Calculated properties

DD-PBE0 on r²SCAN geometries gives interstitial Co in amorphous Hf2Si2O5N2 (q = 0, ensemble mean over amorphous models, lowest-energy site in each) (remark: not checked against measurements; a learned potential made the glass) a solution energy with a gas-phase Co atom as reference of -1.57 eV.
HSE06 on r²SCAN geometries predicts that Bi-substituted ZnO (P63mc, Zn-site dopant fraction 6.25%, dopant concentration 2.6×10²¹ cm⁻³) (neutral dopants in a periodic supercell, undoped r2SCAN lattice parameters, without SOC) (remark: not checked against measurements) has a calculated undoped band-gap energy E_g0 of 2.514 eV.
PBEsol ΔSCF on r²SCAN+rVV10 geometries predicts that an O atom (bonded to P of the surface) of adsorbed atomic O on clean (110)-oriented InP surface (surface coverage 0.68 nm⁻²) (remark: not checked against measurements) has an O 1s binding energy shift relative to O bonded to 2 H in gas-phase H2O of -5.74 eV.
ωB97M-V//ωB97X-D3(BJ) gives the gas-phase protolysis Al(CH3CH(CH3)O)(CH3)2 + N2H4 → Al(CH3CH(CH3)O)(NH2NH)(CH3) + CH4 an enthalpy of reaction at 298 K of -93.8 kJ/mol, a molar Gibbs energy change on reaction at 100 °C and a pressure of 1 bar of -75.6 kJ/mol, a molar Gibbs energy change on reaction at 200 °C and a pressure of 1 bar of -71.1 kJ/mol, a molar Gibbs energy change on reaction at 300 °C and a pressure of 1 bar of -66.6 kJ/mol and a molar Gibbs energy change on reaction at 400 °C and a pressure of 1 bar of -62.2 kJ/mol.
PBEsol on HSE06 geometries gives N on C's site next to Ti on Si's site in 4H-SiC (space group P63mc) (4H polytype, charge 0, spin 1/2, on the hexagonal site of C and the quasi-cubic site of Si, about Cs symmetry, nucleus: Si with 4 C at 1.83 to 1.90 Å, 3.11 Å from the atom with the most spin, mean of 2 alike) an atomic spin population (Voronoi partitioning) of 0.011 electrons.
BEEF-vdW on rev-vdW-DF2 geometries gives an ordered monolayer of the phosphonic acid C6H2F5O3P (R-PO(OH)2 → RPO3H* + ½ H2, R = pentafluorophenyl) on bare Ag(111) (3.47 molecules per nm², 2 per cell) (remark: this kind of calculation missed its lab check; such changes were mostly too negative) a work function shift ΔΦ on coating of 1.29 eV.
harmonic transition-state theory on rev-vdW-DF2 predicts that the cleavage of CH2N* into CH2* and N* on Al/Cu-terminated η2-CuAl(001) (setting with b shortest and a longest) (remark: this method missed its lab check on barriers; a structure isn't fully relaxed) has a log10 of the forward rate coefficient in s⁻¹ at 200 °C of -6.2, a log10 of the forward rate coefficient in s⁻¹ at 300 °C of -2.8 and a log10 of the forward rate coefficient in s⁻¹ at 400 °C of -0.4.
r²SCAN+rVV10 predicts that a neutral Y atom on Ga's site in clean GaN(11-20) (1.14 nm² cell) (remark: this method missed its lab check) has a segregation energy E(top atomic layer) − E(atomic layer 5) of -1.75 eV, an E_seg (atomic layer 5 → 2, negative = favorable) of -0.27 eV, an energy change on moving the solute from the fifth to the third atomic layer (negative if favourable) of -0.15 eV and an energy change on moving the substituent from the fifth atomic layer to the fourth (negative if favourable) of 0.05 eV.
RPBE gives NiAl (CsCl prototype), Σ3 (111)[1-10] symmetric tilt grain boundary, Mg on Ni site (solute concentration at the boundary of 1 atom/0.57 nm²) (remark: not checked against measurements; the fracture surfaces are metastable) an effect of solute on work of separation, per solute atom, Rice-Wang (positive = cohesion-enhancing, negative = embrittling), ground-state solute site on either fracture surface of -1.59 eV.
DLPNO-CCSD(T)/CBS//B3LYP-D4 plus ωB97M-V/SMD solvation predicts that the cleavage of the Si–N bond of the silicon nitride cluster model SiF3-NHSiH3 by NH3 in aqueous solution (3 added explicit waters, c(etchant) = 1 mol/L, along the associative path) (remark: this method missed its lab check; the change with temperature is unreliable; ωB97M-V's Si-N barriers are far below those from measured etch rates) has a base-10 logarithm of the per-bond Eyring rate in s⁻¹ at 80 °C and an etchant concentration of 1 mol L⁻¹ of 5.7.
TASK predicts that an O vacancy near the interface of amorphous Hf0.5Zr0.5O2 on amorphous SiO2 (0.3 Å into the amorphous Hf0.5Zr0.5O2 from interface 1) (remark: one site in one model; a metastable level in HSE06; a lower structure may be missing; the same calculation in HSE06 missed its lab check) has a Fermi level above the amorphous Hf0.5Zr0.5O2 VBM at which charge states +2 and +1 have equal formation energy of 3.96 eV.
PBEsol ΔSCF on r²SCAN+rVV10 geometries gives a surface F atom (bonded to Hf, and to Mo of the adsorbate; 2.0 Å below the adsorbate-free surface's top heavy atom) beside intact adsorbed MoO2Cl2 on amorphous HfO2 surface with F at an areal density of 6.7 atoms/nm² (surface coverage 0.84 nm⁻²) (remark: its lab check passed, but had no case like this; one small patch, and a learned potential made the glass; the surface is metastable, as it has a lower form; at best metastable, as a reacted form is lower) an E_B(F 1s) (adsorbate-free surface E_vac = 0, calibrated to one experimental line) of 691.10 eV.
r²SCAN-D4//ωB97X-D3(BJ) gives the gas-phase dissociative ionization e⁻ + CoCp(CO)(thf) → Co(CO)(thf)⁺ + Cp + 2 e⁻ (thf: tetrahydrofuran) (remark: not checked against measurements; the double hybrid and the other functionals disagree; a ground state's spin is unsure) a reaction threshold energy from thermochemistry at 0 K of 8.86 eV.
HSE06 gives Ga vacancy near the pseudomorphic Al0.5Ga0.5N/GaN(0001) interface (4.1 Å from interface 1 toward the Al0.5Ga0.5N interior, Ga-face ((0001)) GaN abutting Al0.5Ga0.5N, 4 N neighbour shell) (remark: one site in one model; a metastable level; a broken-symmetry spin state; this method missed its lab check) a thermodynamic charge transition level ε(+1/0) referenced to the GaN valence band maximum of 0.66 eV, a depth of the (+1/0) level below the GaN conduction band minimum of 2.55 eV, a thermodynamic charge transition level ε(+1/0) referenced to the Al0.5Ga0.5N valence band maximum of 0.93 eV and a depth of the (+1/0) level below the Al0.5Ga0.5N conduction band minimum of 3.22 eV.
r²SCAN on HSE06 geometries predicts that a N–F defect pair (NO–FO) in zircon (ZrSiO4) (charge +1, spin 1/2, about Cs symmetry, nucleus: F with 1 Si at 1.66 Å and 2 Zr at 2.34 to 2.61 Å, part of the defect, 2.61 Å from the atom with the most spin) (remark: in a test radical the isotropic part was over 25% off the all-electron value) has a ¹⁹F isotropic hyperfine interaction A_iso of -15.5 MHz and an axial component b of the fluorine-19 hyperfine interaction (A∥ = a_iso + 2b) of 2.05 MHz.
rev-vdW-DF2 gives atomic Si adsorbed on Si-terminated TaSi2(10-12) precovered with 7.9 Si per nm² (surface cell area 1.53 nm²) a shortest bond from adsorbate Si to surface Si of 2.33 Å and a minimum bond length from adsorbed-species silicon to surface tantalum of 2.86 Å.